DFT results

At the DD-PBE0 on HSE06 geometries level, a substitutional vanadium impurity at the In site in bixbyite In₂O₃ in Ia3̄ (charge +1, spin 1/2, on the In site with 6 O at a mean 2.19 Å, about C2 symmetry, nucleus: V with 6 O at 1.88 to 2.19 Å, part of the defect and with the most spin) (remark: not checked against measurements) shows a ⁵¹V quadrupolar coupling constant of -5.20 MHz.
According to ωB97X-D3(BJ), the NbBr₅···HN(CH₃)₂ reactant complex on the gas-phase protonolysis pathway to Nb(N(CH₃)₂)Br₄ + HBr (singlet) has a Nb-Br internuclear distance for the bond broken in going from reactants to products of 2.49 Å, a Nb-Br Mayer bond order (bond broken by the reaction) of 1.12, a H-N internuclear distance for the bond broken in going from reactants to products of 1.02 Å, a H-N Mayer bond order (bond broken by the reaction) of 0.93, a Nb-N bond distance (bond that forms during the reaction) of 2.40 Å and a Mayer bond order of the Nb–N bond formed in the reaction of 0.40.